Simulation summary

We ran LDA on the C1 N1 Nb2(110) surface in Cmc21 (12.4 Å slab) and found that its work function φ is 3.36 eV.
We ran GGA-PBEsol on the Ni1 Pd2(001) surface in I4/mmm (21.8 Å slab) and found that its work function φ is 5.14 eV.
When the Rh2 Sc1 Si2(100) surface in I4/mmm (7.9 Å slab) is calculated with r²SCAN, the work function φ is 4.47 eV.
When the Ni1 Sb1 Te1(110) surface in P213 (8.9 Å slab) is calculated with LDA, the work function φ is 4.71 eV.